{"formula": "AgCdHgBSe4", "sg": "I-4", "case": "uniaxially strained by +1% along [100]", "xc": "HSE06", "theoretical smallest direct gap [eV]": 0.922, "energy relative to the unstrained cell [meV/atom]": 0.308, "uniaxial stress, positive in tension [GPa]": 0.430}
{"formula": "MgCu2I4", "sg": "I-42m", "xc": "HSE06", "theoretical smallest direct gap [eV]": 3.322, "shear modulus (Hill average) [GPa]": 9.17, "Young's modulus (Hill average) [GPa]": 23.51, "elastic constant C11 [GPa]": 25.81, "elastic constant C12 [GPa]": 15.01, "elastic constant C13 [GPa]": 14.01}
{"formula": "barium lithium hydride", "sg": "Pm-3m", "xc": "HSE06@PBE", "theoretical smallest direct gap [eV]": 3.614}
{"formula": "ScAgSe2", "sg": "R-3m", "xc": "PBE0", "theoretical smallest direct gap [eV]": 3.213}
{"formula": "caesium silver bismuth chloride double perovskite", "sg": "Fm-3m", "case": "ε_biax = -0.75% in the (001) plane", "xc": "HSE06", "theoretical smallest direct gap [eV]": 3.920, "hole mass (harmonic mean over directions) [m_e]": 0.439, "energy relative to the unstrained cell [meV/atom]": 0.485, "mean in-plane stress, positive in tension [GPa]": -0.297}
{"formula": "Ga7AlTe3Se5", "sg": "P3m1", "xc": "r²SCAN+D3(BJ)", "theoretical smallest direct gap [eV]": 1.021}
{"formula": "Ac2SeTeF2", "sg": "P-3m1", "xc": "M06-SX", "theoretical smallest direct gap [eV]": 2.451, "hole mass (harmonic mean over directions) [m_e]": 0.522}
{"formula": "CsHgN3O6", "sg": "R3", "case": "(0001) biaxial strain, ε∥ = -4.5%, ε⊥ = 0", "xc": "r2SCAN", "theoretical smallest direct gap [eV]": 2.349}